DFT results

formula; space group; case; theory; result
RbNaZnO2; C2/c; -; PBEsol; conduction-band effective mass 0.31 m₀
Li2InGaSe4; I-4; pressure: 6 GPa; r2SCAN; calculated band gap 2.73 eV
HfTa5C6; P-3m1; -; PET-OMat-S (machine-learned potential); atomic volume 11.4 Å^3/atom
IrOCl; P3m1; -; rVV10; max. Γ phonon freq. (computed cell) 448.5 1/cm